Calculated properties

[r2SCAN + T-matrix and Boltzmann transport] indium gallium zinc oxide in #160, Co substituting for In (Co_In), ordered supercell, q = +1, 1 unpaired e⁻, free carriers excluded as phonon scatterers, 1×10²⁰ defects/cm³, averaged over all directions (remark: this method missed its lab check on dopants that give free carriers; the defect's scattering is probably a little low; leaves out scattering by the defect's spin or reorientation; the change in the bonds probably reaches beyond the atoms calculated; the real, disordered material conducts heat much less well): lattice thermal conductivity at 300 K (with only the defect's force-constant change) = 21.9 W/(m K)
[r2SCAN+rVV10] β-Si3N4(10-10) with 4.5 NH2 and 4.5 NH per nm², after adsorbing 4.5 HF per nm², 1.32 nm² cell: mean Bader charge before the modification (surface Si bonded to 1 F of the added atoms) = 3.21 e, mean Bader charge after the modification (surface Si bonded to 1 F of the added atoms) = 3.26 e, mean length of the intact back bonds to N before the modification (surface Si bonded to 1 F of the added atoms) = 1.733 Å, mean length of the intact back bonds to N after the modification (surface Si bonded to 1 F of the added atoms) = 1.715 Å
[r2SCAN with half a core hole] amorphous Ga-Zn oxide (Ga:Zn = 2:1), O atom (neighbours Ga at 1.82 Å (which has 4 O), Ga at 1.95 Å (5 O), Zn at 1.98 Å (4 O)), defect-free, quenched sample 4, 1 eV broadening, energy scale calibrated to ZnO's measured peak (remark: such values missed their lab check; a learned potential made the glass): onset of the O K-edge absorption (where the cross-section reaches 0.25 Mb) = 532.18 eV, centroid of the O K-edge absorption (over 528 to 548 eV) = 539.23 eV, peak energy of the O K-edge absorption (1st of 3 peaks) = 535.1 eV, peak energy of the O K-edge absorption (2nd of 3 peaks) = 541.5 eV, peak energy of the O K-edge absorption (3rd of 3 peaks) = 544.3 eV
[HSE06 ΔSCF on r2SCAN+rVV10 geometries] (101) surface of α-cristobalite SiO2 with OCH3 at a coverage of 4.9 nm⁻², surface C atom (bonded to 2 H and O, and to O of the adsorbate; 0.1 Å below the adsorbate-free surface's top heavy atom) beside reacted O2 (turned into HO2 (with H from the slab, on C)), adsorbed at a surface density of 0.61 × 10¹⁴ per cm² (remark: its lab check passed, but had no case like this; other products may be lower): core-level C 1s binding energy (from the vacuum level of the adsorbate-free surface, calibrated to one measured line) = 292.84 eV
[LAK on r2SCAN+rVV10 geometries] 2H-MoTe2 (P63/mmc) with N on 1.56% of the Te sites (4.1×10²⁰ cm⁻³), bulk layered crystal, periodic array of neutral dopants, at the undoped r2SCAN+rVV10 lattice, no spin-orbit coupling (remark: not checked against measurements; the valence band edge is ill-defined): calculated mean energy of the minority-spin impurity band in the gap (above the valence band edge) = 0.35 eV, calculated bottom of the minority-spin impurity band in the gap (above the valence band edge) = 0.33 eV, calculated top of the minority-spin impurity band in the gap (above the valence band edge) = 0.36 eV, filling of the minority-spin impurity band in the gap = 1 %, share on N of the minority-spin impurity band in the gap = 8 %, share on N's neighbors of the minority-spin impurity band in the gap = 12 %
[ωB97M-V/C-PCM//B3LYP-D4] aqueous cleavage of the Ge-H bond of GeH2(GeH3)-H (a cluster model of germanium) by HF with H3O⁺, 3 more waters included explicitly, 1 mol dm⁻³ etchant with its components already associated, proceeds directly with no adduct (remark: this method missed its lab check): Gibbs energy of the reactant complex relative to the separated reactants (25 °C) = 48.9 kJ/mol, Gibbs energy of the transition state relative to the separated reactants (Ge-F forms, Ge-H breaks and 3 H transfers, 25 °C) = 146.6 kJ/mol, Gibbs energy of the product complex relative to the separated reactants (25 °C) = 20.1 kJ/mol
[HISS] diamond cubic Si in Fd-3m, Bi on Si's site next to Bi on Si's site, net spin 0 μB at charge +2 and 1 μB at charge +1 (remark: one charge is never the lowest (negative U); the pair isn't bound at some charges): mass-weighted displacement ΔQ between the charge states (+2/+1) = 0.45 amu^½ Å, largest displacement of an atom between the charge states (+2/+1) = 0.02 Å
[HSE06] monoclinic hafnium oxide in #14, Ca substituting for Hf (Ca_Hf), charge -1, spin 1/2, about C1 symmetry, nucleus: Ca with 7 O at 2.20 to 2.41 Å, part of the defect, 2.28 Å from the atom with the most spin (remark: this charge is never the stable one; the isotropic part lacks core polarization): principal ⁴³Ca hyperfine value (smallest in size) = 1.51 MHz, principal ⁴³Ca hyperfine value (middle in size) = 2.30 MHz, principal ⁴³Ca hyperfine value (largest in size) = 2.37 MHz